Relaxed structures from a DFT study of interstitial O near the interface of amorphous ZrO2 on amorphous Al2O3

They can include metastable forms and reference structures, such as a clean host or a free molecule. Learned potentials proposed many of the starting structures, and made any amorphous part.

A periodic cell (Al52O159Zr40), relaxed in r2SCAN:
251
Lattice="11 0 0 0 11 0 0 0 23.5601" pbc="T T T"
O 0.688 4.485 0.137
Al 3.244 7.109 0.124
Zr 10.997 6.536 0.168
Zr 4.617 2.247 0.439
O 7.122 7.286 0.44
Zr 1.099 9.449 0.401
O 9.597 3.078 0.519
O 2.303 0.132 0.577
O 3.698 5.383 0.56
Zr 8.112 1.778 0.823
O 10.105 8.284 1.059
Zr 8.052 8.933 1.077
Zr 4.486 9.964 1.063
O 1.655 7.521 1.28
O 4.377 7.739 1.434
O 8.617 10.933 1.389
O 7.415 4.998 1.578
O 0.845 1.925 1.662
O 6.315 9.812 1.781
Zr 5.327 5.76 1.892
O 4.318 1.056 1.999
O 4.989 3.649 2.011
O 10.197 5.847 2.106
Zr 10.997 3.785 2.161
O 0.765 9.793 2.403
O 6.938 1.587 2.562
O 3.333 9.847 2.72
Zr 2.091 0.587 2.77
O 1.606 4.31 3.077
Zr 10.632 8.034 3.068
O 8.502 8.933 3.123
Zr 2.967 7.908 3.274
Zr 8.272 5.327 3.393
O 3.929 6.115 3.389
O 6.639 6.697 3.362
Zr 7.412 10.775 3.5
Zr 5.188 2.357 3.603
O 9.482 3.59 3.565
O 1.238 7.045 3.925
O 3.304 1.579 4.126
O 9.098 0.737 4.162
O 6.932 3.902 4.21
O 9.375 6.936 4.392
O 0.994 0.738 4.473
O 6.033 9.53 4.458
Zr 2.656 4.971 4.625
O 4.4 3.881 4.712
Zr 7.448 7.932 4.872
Zr 8.36 2.489 5.018
O 10.884 8.95 4.969
O 6.527 1.376 5.089
O 3.421 8.371 5.172
Zr 10.413 10.835 5.51
O 8.436 9.708 5.613
O 1.809 3.379 5.652
O 7.497 5.962 5.7
Zr 2.361 1.395 5.996
Zr 5.806 4.738 6.004
Zr 10.895 7.138 6.069
O 1.593 5.907 6.171
Zr 4.773 9.436 6.163
O 4.183 0.405 6.274
O 10.033 1.949 6.27
O 10.182 5.163 6.284
O 4.149 5.899 6.447
O 7.702 3.442 6.708
O 6.511 8.3 6.666
O 1.321 10.845 6.774
O 4.862 3.23 7.21
Zr 0.73 4.12 7.217
Zr 5.753 1.401 7.5
Zr 8.479 5.237 7.528
O 1.092 8.081 7.455
O 9.356 7.335 7.616
Zr 7.824 9.694 7.569
O 9.938 10.45 7.561
O 7.79 0.805 7.662
Zr 2.871 6.9 7.694
O 1.551 2.315 7.919
O 5.831 10.341 7.942
O 6.414 5.268 7.99
O 3.754 8.742 7.976
Zr 9.569 1.607 8.255
O 10 3.735 8.415
O 1.527 5.453 8.549
Zr 0.758 9.872 8.459
O 3.953 0.988 8.836
Zr 5.097 4.178 9.067
O 6.154 2.38 9.286
O 4.097 6.045 9.424
O 0.004 0.729 9.528
O 8.42 9.303 9.482
O 8.604 5.596 9.551
Zr 4.31 10.06 9.556
Zr 2.252 1.782 9.786
O 3.204 3.647 9.782
O 2.194 10.429 9.844
Zr 9.485 7.455 9.886
O 0.075 8.715 10.045
O 8.948 2.182 10.116
O 5.802 8.514 10.145
O 2.305 7.427 10.263
Zr 2.113 5.355 10.497
O 0.826 3.71 10.623
Zr 9.617 4.067 10.601
O 5.818 10.962 10.697
O 5.586 4.031 11.112
O 10.684 6.063 11.057
Zr 4.497 7.278 11.059
Zr 7.297 9.632 11.165
Zr 5.676 1.885 11.26
Zr 10.167 0.877 11.476
O 3.733 1.59 11.453
O 3.692 9.121 11.468
O 8.484 7.835 11.564
Zr 1.571 8.971 11.573
O 1.303 1.454 11.757
O 8.172 0.412 11.911
O 8.251 4.463 12.112
O 3.26 5.941 12.195
O 6.194 6.589 12.168
O 10.185 2.765 12.265
Al 6.539 4.861 12.268
O 10.934 10.118 12.282
Al 0.896 3.179 12.353
Al 10.791 6.291 12.833
Al 2.762 1.234 12.915
O 1.13 7.472 12.996
O 6.405 2.097 13.102
Al 7.587 7.348 13.1
O 7.052 9.1 13.121
O 0.719 4.804 13.175
O 2.098 10.498 13.406
Al 8.069 1.366 13.529
O 2.204 2.897 13.572
O 9.146 6.311 13.66
O 9.825 0.786 13.817
Al 2.757 6.622 13.793
O 4.193 0.694 13.914
O 6.667 4.73 14.022
Al 0.307 10.691 14.037
Al 8.434 4.58 14.115
O 3.456 8.226 14.172
O 8.634 2.853 14.454
Al 3.568 10.029 14.456
O 4.391 5.974 14.642
O 7.135 0.412 14.707
Al 5.594 1.425 14.731
Al 1.498 4.106 14.812
Al 6.894 9.669 14.791
O 6.807 7.349 14.883
O 0.824 1.209 15.095
Al 10.198 2.144 15.07
O 1.954 5.829 15.227
Al 4.897 7.635 15.17
Al 5.443 4.758 15.267
O 5.207 9.478 15.268
O 10.803 3.865 15.447
O 10.784 9.668 15.375
O 5.147 3.038 15.507
O 8.233 9.181 15.84
O 8.426 5.231 15.97
O 2.972 10.747 16.007
Al 2.226 1.357 16.104
Al 8.184 7.341 16.102
O 2.298 3.188 16.21
O 9.967 7.092 16.396
O 5.333 0.855 16.523
O 9.59 1.254 16.486
Al 9.283 10.455 16.516
Al 10.22 5.202 16.593
Al 0.014 8.496 16.667
Al 2.211 6.306 16.943
O 4.344 7.492 16.855
O 5.879 5.036 17.028
Al 5.405 2.47 17.216
O 1.556 7.918 17.334
Al 4.255 10.536 17.285
O 7.157 2.853 17.507
Al 7.608 4.641 17.462
O 0.722 5.461 17.508
Al 8.444 1.68 17.722
O 7.331 7.3 17.689
O 7.971 0.001 17.813
O 10.312 9.738 17.8
O 2.714 1.598 17.904
Al 2.565 3.595 17.936
Al 5.596 7.804 18.011
O 9.576 4.357 18.095
O 3.19 5.336 18.058
O 5.519 9.58 18.219
O 3.974 1.026 18.463
O 4.389 3.34 18.49
O 2.817 10.011 18.466
Al 4.931 5.117 18.596
Al 2.044 8.577 18.912
Al 6.982 10.213 18.985
O 1.2 3.529 19.098
Al 0.124 5.024 19.189
O 7.571 5.116 19.192
O 9.051 2.083 19.295
O 5.341 6.706 19.368
Al 7.952 6.942 19.439
Al 10.681 10.393 19.402
O 9.686 6.797 19.645
Al 2.709 0.369 19.666
O 0.864 0.651 19.691
Al 8.781 3.859 19.756
O 7.655 8.814 19.771
O 0.59 8.96 19.858
O 1.086 6.229 20.142
O 2.997 7.9 20.211
O 6.669 0.437 20.284
Al 0.982 2.319 20.387
O 5.295 4.481 20.43
O 2.716 1.984 20.519
O 9.431 10.829 20.546
Al 3.947 3.223 20.566
Al 10.933 7.512 20.606
Al 8.232 1.317 20.716
O 10.262 4.191 20.705
O 3.719 10.56 20.909
Al 2.639 6.294 21.018
O 7.813 3.087 21.063
Al 5.68 6.089 21.197
O 7.268 6.895 21.196
O 2.931 4.514 21.338
Al 5.275 0.256 21.49
Al 7.243 8.623 21.488
Al 3.954 8.805 21.451
O 5.048 2.226 21.57
O 5.663 9.327 21.739
Al 6.343 3.469 21.858
O 4.292 6.942 21.964
O 0.41 2.388 22.093
O 0.007 8.016 22.303
Al 9.504 10.647 22.305
O 8.432 1.025 22.476
Al 10.306 3.827 22.547
O 6.306 5.069 22.622
O 8.414 9.299 22.598
O 1.913 6.332 22.666
O 9.376 5.466 22.92
O 0.053 10.936 23.048
Al 2.45 4.524 23.119
O 3.086 8.894 23.089
O 5.119 0.353 23.256
O 2.734 2.756 23.434
Al 1.247 1.512 23.488
O 6.555 2.702 23.502
Al 7.709 5.711 23.497

A periodic cell (Al52O159Zr40), relaxed in r2SCAN:
251
Lattice="11 0 0 0 11 0 0 0 23.5601" pbc="T T T"
Zr 0.023 6.574 0.149
Al 3.275 7.152 0.079
O 0.706 4.527 0.15
Zr 4.636 2.27 0.439
Zr 1.117 9.479 0.392
O 9.61 3.102 0.545
O 3.725 5.427 0.542
O 7.113 7.263 0.516
O 2.322 0.162 0.59
Zr 8.136 1.785 0.827
O 10.117 8.303 1.049
Zr 4.493 9.988 1.05
Zr 8.057 8.931 1.064
O 1.677 7.552 1.255
O 4.385 7.782 1.406
O 8.614 10.942 1.442
O 7.445 4.987 1.603
O 0.863 1.95 1.684
O 6.324 9.821 1.765
Zr 5.352 5.795 1.874
O 4.345 1.085 2.005
O 5.006 3.681 2.006
O 10.221 5.878 2.109
Zr 0.009 3.819 2.172
O 0.787 9.797 2.409
O 6.966 1.614 2.592
O 3.354 9.876 2.719
Zr 2.102 0.601 2.783
O 1.626 4.325 3.08
Zr 10.647 8.037 3.066
O 8.505 8.931 3.121
Zr 2.973 7.931 3.243
Zr 8.283 5.336 3.415
O 3.938 6.146 3.366
O 6.64 6.699 3.38
Zr 7.427 10.781 3.463
Zr 5.194 2.389 3.599
O 9.5 3.604 3.587
O 1.261 7.045 3.9
O 3.314 1.594 4.138
O 9.083 0.726 4.214
O 6.944 3.913 4.224
O 9.392 6.948 4.403
O 0.993 0.743 4.482
O 6.056 9.564 4.465
Zr 2.66 5.014 4.62
O 4.405 3.923 4.691
Zr 7.455 7.944 4.877
Zr 8.367 2.497 5.035
O 10.915 8.951 4.973
O 6.495 1.425 5.14
O 3.43 8.391 5.15
Zr 10.423 10.822 5.533
O 1.821 3.405 5.654
O 7.518 5.973 5.705
O 8.48 9.653 5.652
Zr 2.349 1.414 5.995
Zr 5.814 4.761 5.984
Zr 10.877 7.145 6.089
O 1.578 5.926 6.175
Zr 4.77 9.445 6.154
O 4.159 0.415 6.305
O 10.052 1.971 6.289
O 10.174 5.162 6.297
O 4.14 5.912 6.447
O 7.702 3.45 6.721
O 6.499 8.307 6.667
O 1.312 10.856 6.789
O 4.856 3.252 7.181
Zr 0.726 4.119 7.214
Zr 5.771 1.422 7.433
Zr 8.48 5.237 7.549
O 1.091 8.089 7.466
O 7.8 0.806 7.632
Zr 7.817 9.693 7.583
O 9.937 10.454 7.589
Zr 2.861 6.905 7.694
O 9.371 7.317 7.656
O 1.569 2.322 7.923
O 5.831 10.363 7.935
O 6.412 5.305 7.972
O 3.752 8.748 7.97
Zr 9.568 1.609 8.264
O 9.999 3.733 8.443
Zr 0.759 9.872 8.471
O 1.519 5.45 8.553
O 4 1.022 8.91
Zr 5.084 4.219 9.022
O 6.189 2.429 9.215
O 4.085 6.063 9.42
O 0.024 0.742 9.535
O 8.398 9.281 9.497
Zr 4.315 10.054 9.545
O 8.586 5.587 9.578
Zr 2.24 1.777 9.803
O 3.208 3.647 9.773
O 2.204 10.434 9.837
Zr 9.473 7.443 9.921
O 8.932 2.152 10.131
O 0.062 8.713 10.059
O 5.786 8.499 10.152
O 2.288 7.412 10.29
Zr 2.114 5.332 10.498
Zr 9.596 4.043 10.626
O 0.828 3.697 10.652
O 5.834 10.959 10.694
Zr 5.606 1.899 11.101
O 5.573 4.051 11.064
O 10.656 6.056 11.097
Zr 4.483 7.273 11.079
Zr 7.282 9.613 11.19
Zr 10.19 0.837 11.482
O 3.693 1.611 11.476
O 3.684 9.12 11.466
O 8.459 7.851 11.608
Zr 1.568 8.943 11.591
O 1.284 1.425 11.786
O 8.217 0.322 11.948
O 8.228 4.44 12.133
O 3.251 5.911 12.201
O 6.17 6.55 12.196
O 10.171 2.729 12.268
Al 6.509 4.817 12.279
O 10.953 10.085 12.311
Al 0.88 3.167 12.384
Al 2.736 1.214 12.943
O 6.463 2.108 12.928
Al 10.77 6.27 12.876
O 1.133 7.447 13.03
Al 7.541 7.334 13.116
O 0.683 4.779 13.222
O 6.914 9.078 13.151
O 2.11 10.462 13.433
Al 8.11 1.334 13.514
O 2.214 2.889 13.565
O 9.089 6.293 13.668
O 4.247 0.629 13.838
O 9.837 0.743 13.829
Al 2.751 6.575 13.806
O 6.607 4.596 14.039
Al 8.395 4.537 14.133
O 3.548 8.178 14.15
Al 0.324 10.664 14.079
Al 5.614 1.54 14.399
O 8.646 2.809 14.447
Al 3.575 10.009 14.462
O 7.014 0.464 14.708
O 4.382 5.847 14.665
Al 6.819 9.702 14.805
Al 1.529 4.063 14.86
O 6.756 7.267 14.891
O 0.845 1.172 15.124
Al 10.215 2.092 15.091
Al 4.907 7.516 15.179
Al 5.408 4.606 15.317
O 1.961 5.812 15.252
O 10.817 9.627 15.418
O 10.83 3.797 15.494
O 5.175 9.481 15.451
O 5.212 2.803 15.585
O 8.186 9.144 15.752
O 8.416 5.16 15.958
O 3.064 10.795 15.991
Al 8.183 7.279 16.056
O 2.365 3.16 16.195
Al 2.137 1.301 16.32
O 9.972 6.999 16.258
O 9.559 1.139 16.432
Al 9.279 10.33 16.515
Al 10.25 5.164 16.581
Al 0.027 8.355 16.634
O 4.296 7.343 16.847
Al 2.307 6.275 16.982
O 5.867 4.89 17.063
Al 4.341 10.313 17.211
O 1.628 7.943 17.324
Al 5.52 2.386 17.35
O 5.351 0.706 17.518
O 7.265 2.82 17.494
Al 7.651 4.616 17.493
O 0.725 5.545 17.505
Al 8.529 1.62 17.748
O 7.353 7.169 17.661
O 10.061 9.324 17.768
O 8.053 10.938 17.858
O 2.622 1.575 17.988
Al 2.586 3.406 17.959
Al 5.602 7.615 17.988
O 9.607 4.386 18.115
O 3.224 5.175 18.058
O 5.518 9.329 18.22
O 0.218 0.61 18.444
O 2.974 10.108 18.436
O 4.457 3.175 18.625
Al 4.934 4.981 18.647
Al 2.09 8.705 18.869
Al 6.856 10.249 18.907
O 1.209 3.598 19.099
Al 0.156 5.084 19.168
O 7.605 5.101 19.231
Al 10.432 10.236 19.232
O 9.036 2.103 19.331
O 5.303 6.593 19.366
Al 7.995 6.958 19.44
Al 2.747 0.561 19.485
O 9.726 6.816 19.677
O 7.655 8.852 19.706
O 0.871 0.763 19.779
Al 8.823 3.856 19.79
O 0.607 9.04 19.793
O 1.126 6.269 20.136
O 3.001 7.973 20.175
O 6.686 0.443 20.293
O 2.716 2.04 20.549
Al 0.981 2.51 20.452
O 5.347 4.454 20.489
Al 3.979 3.234 20.608
Al 0 7.572 20.581
O 9.437 10.809 20.552
Al 8.245 1.306 20.734
O 10.338 4.164 20.723
O 3.757 10.676 20.786
Al 2.68 6.34 20.996
O 7.881 3.103 21.142
Al 5.698 6.1 21.2
O 7.258 6.95 21.173
O 2.954 4.546 21.339
Al 7.239 8.69 21.413
Al 3.949 8.903 21.387
Al 5.287 0.304 21.476
O 5.072 2.242 21.614
O 5.654 9.371 21.712
Al 6.381 3.492 21.878
O 4.298 6.976 21.927
O 0.434 2.42 22.152
O 0.046 8.076 22.284
Al 9.532 10.624 22.294
O 8.457 1.003 22.499
Al 10.313 3.85 22.579
O 6.339 5.099 22.642
O 1.93 6.366 22.647
O 8.402 9.295 22.591
O 9.394 5.492 22.923
O 3.098 8.947 23.043
Al 2.469 4.565 23.119
O 0.056 10.958 23.072
O 5.116 0.369 23.249
Al 1.274 1.545 23.516
O 6.582 2.718 23.528
O 2.754 2.797 23.45
Al 7.737 5.712 23.535

A periodic cell (Al52O159Zr40, charge -1, net moment 1 μB), relaxed in r2SCAN:
251
Lattice="11 0 0 0 11 0 0 0 23.5601" pbc="T T T"
O 0.697 4.484 0.123
Zr 0.029 6.533 0.173
Zr 1.143 9.489 0.279
Zr 4.613 2.274 0.429
O 3.888 5.358 0.406
O 6.885 7.23 0.427
O 2.352 0.156 0.456
O 9.608 3.053 0.525
Zr 8.116 1.752 0.763
O 9.818 8.095 1.044
Zr 4.416 9.987 0.97
Zr 7.905 8.855 1.089
O 4.281 7.731 1.342
O 8.491 10.89 1.398
O 7.468 5.029 1.491
O 1.32 7.69 1.482
O 0.898 1.929 1.63
Zr 5.412 5.776 1.815
O 6.188 9.774 1.803
O 4.284 1.065 1.974
O 5.023 3.661 2.002
O 10.224 5.713 2.073
Zr 0.017 3.778 2.158
O 0.576 10.004 2.228
O 6.934 1.634 2.533
O 3.182 9.814 2.588
Zr 2.049 0.598 2.75
Zr 10.674 8.205 2.922
O 1.674 4.297 3.034
O 8.48 9.015 3.129
Zr 2.988 7.867 3.191
Zr 8.358 5.367 3.296
O 3.979 6.105 3.332
O 6.733 6.744 3.299
Zr 7.4 10.821 3.398
Zr 5.192 2.365 3.594
O 9.539 3.591 3.609
O 1.245 7.042 3.954
O 3.326 1.55 4.139
O 7.002 3.973 4.186
O 9.02 0.706 4.28
O 9.475 6.989 4.294
O 0.979 0.763 4.461
O 6.126 9.657 4.511
Zr 2.729 4.916 4.577
O 4.458 3.891 4.717
O 0.025 9.067 4.819
Zr 7.525 7.971 4.865
O 3.503 8.435 5.04
O 6.478 1.52 5.139
Zr 8.375 2.543 5.055
O 1.789 3.375 5.627
Zr 10.411 10.833 5.557
O 7.581 6.043 5.703
Zr 0.16 7.163 5.774
O 8.625 9.502 5.765
Zr 2.355 1.405 5.991
Zr 5.911 4.78 5.975
O 1.735 5.872 6.135
Zr 4.804 9.452 6.162
O 10.096 2.005 6.302
O 4.176 0.43 6.384
O 10.264 5.427 6.459
O 4.25 5.943 6.479
O 6.481 8.313 6.636
O 7.792 3.558 6.707
O 1.326 10.849 6.767
O 4.957 3.268 7.176
Zr 0.756 4.131 7.228
O 1.078 8.052 7.373
Zr 5.829 1.406 7.461
O 7.84 0.787 7.576
Zr 8.509 5.391 7.607
O 9.978 10.468 7.628
Zr 2.926 6.88 7.708
Zr 7.885 9.537 7.674
O 1.658 2.35 7.944
O 8.952 7.535 7.945
O 3.739 8.756 7.942
O 6.464 5.358 7.969
O 5.874 10.342 7.989
Zr 9.574 1.613 8.269
Zr 0.78 9.844 8.448
O 10.059 3.76 8.46
O 1.608 5.417 8.546
Zr 5.156 4.243 8.998
O 4.075 1.065 9.064
O 6.246 2.441 9.216
O 4.149 6.069 9.432
O 0.074 0.78 9.543
Zr 4.345 10.059 9.546
O 8.605 5.59 9.649
O 8.47 9.484 9.668
O 3.304 3.628 9.791
O 2.219 10.445 9.809
Zr 2.226 1.782 9.871
Zr 9.418 7.507 10.022
O 0.1 8.662 10.001
O 8.96 2.172 10.127
O 5.826 8.507 10.149
O 2.342 7.397 10.264
Zr 2.212 5.306 10.5
Zr 9.644 4.067 10.638
O 0.933 3.683 10.708
O 5.765 10.977 10.806
O 5.632 4.106 11.04
Zr 5.479 1.942 11.064
O 10.661 6.049 11.127
Zr 4.511 7.3 11.105
Zr 7.251 9.682 11.263
O 3.701 9.133 11.433
Zr 10.168 0.859 11.484
Zr 1.582 8.947 11.548
O 3.6 1.677 11.608
O 8.437 7.898 11.739
O 1.234 1.425 11.895
O 8.183 0.385 11.968
O 10.176 2.78 12.245
O 8.243 4.504 12.18
O 3.273 5.907 12.214
O 10.927 10.048 12.225
Al 6.515 4.857 12.297
O 6.161 6.592 12.272
Al 0.887 3.172 12.467
O 6.355 2.131 12.889
Al 10.848 6.263 12.89
O 1.175 7.475 12.975
Al 2.661 1.208 13.085
Al 7.485 7.413 13.226
O 6.812 9.14 13.199
O 0.708 4.779 13.273
O 2.095 10.396 13.372
Al 8.062 1.342 13.513
O 9.147 6.2 13.678
O 9.859 0.71 13.761
O 2.153 2.872 13.757
Al 2.788 6.625 13.826
O 4.139 0.62 13.985
Al 0.301 10.563 13.998
O 6.57 4.607 14.052
O 3.682 8.174 14.063
Al 8.351 4.477 14.166
Al 5.519 1.591 14.379
O 8.691 2.771 14.364
Al 3.536 9.943 14.453
O 6.931 0.574 14.706
O 4.351 5.879 14.697
Al 6.799 9.833 14.828
Al 1.546 4.183 14.934
O 6.884 7.334 14.985
Al 10.228 1.989 15.084
O 0.81 0.978 15.19
O 1.805 6.034 15.208
Al 4.994 7.54 15.202
Al 5.362 4.63 15.331
O 10.973 9.426 15.307
O 5.126 2.859 15.55
O 5.187 9.517 15.492
O 10.927 3.645 15.563
O 8.253 9.389 15.643
O 9.94 6.74 15.757
O 8.406 4.816 15.97
O 2.859 10.317 16.029
Al 8.376 7.697 16.277
O 9.396 1.109 16.351
Al 0.125 8.019 16.381
O 2.492 4.13 16.525
Al 10.139 4.942 16.561
Al 1.502 0.288 16.68
Al 9.537 10.217 16.67
O 4.479 7.346 16.866
O 5.805 4.862 17.092
Al 2.176 5.968 17.053
Al 4.312 10.209 17.163
Al 5.362 2.407 17.301
O 1.671 7.783 17.258
O 5.086 0.746 17.388
O 9.725 8.493 17.367
Al 7.583 4.528 17.507
O 7.122 2.719 17.602
O 0.461 5.63 17.559
O 0.078 10.676 17.646
Al 8.412 1.503 17.706
O 7.422 7.14 17.68
O 2.255 1.442 17.791
Al 2.401 3.164 17.984
Al 5.718 7.651 18.007
O 8.169 10.774 17.959
O 9.516 4.256 18.13
O 5.559 9.371 18.251
O 2.889 10.085 18.427
O 4.224 3.252 18.491
Al 4.859 5.059 18.643
O 3.138 5.622 18.68
Al 2.008 8.631 18.755
Al 6.965 10.109 18.998
O 1.062 3.588 19.096
O 9.101 1.942 19.266
O 7.581 5.029 19.255
Al 10.961 5.112 19.256
O 5.509 6.625 19.391
Al 10.749 10.522 19.382
Al 2.643 0.501 19.496
Al 7.98 6.847 19.483
Al 8.768 3.707 19.738
O 0.499 8.944 19.661
O 9.7 6.666 19.755
O 7.628 8.69 19.796
O 0.901 0.639 20.025
O 2.948 7.974 20.083
O 6.686 0.353 20.286
O 2.723 2.092 20.308
O 1.012 6.208 20.267
Al 0.939 2.393 20.416
O 5.302 4.421 20.374
Al 3.938 3.263 20.545
Al 2.752 6.183 20.459
O 9.438 10.701 20.548
Al 10.945 7.569 20.61
Al 8.258 1.19 20.685
O 10.197 4.091 20.741
O 3.721 10.664 20.763
O 7.765 2.93 20.99
Al 5.745 6.022 21.144
O 2.922 4.55 21.306
O 7.333 6.84 21.328
Al 3.909 8.873 21.282
Al 5.257 0.274 21.44
O 5 2.214 21.547
Al 7.182 8.588 21.493
O 5.606 9.327 21.687
Al 6.347 3.385 21.811
O 4.333 6.936 21.767
O 0.451 2.424 22.128
O 0.044 8.142 22.313
Al 9.502 10.54 22.304
O 8.47 0.961 22.459
O 6.327 4.981 22.545
Al 10.313 3.836 22.57
O 8.315 9.269 22.639
O 1.94 6.387 22.833
O 9.396 5.487 22.905
O 3.111 8.886 22.973
Al 2.465 4.602 23.066
O 0.017 10.946 23.065
O 5.124 0.364 23.217
O 2.759 2.81 23.398
Al 7.695 5.766 23.354
Al 3.493 7.064 23.387
Al 1.292 1.551 23.462
O 6.562 2.657 23.464
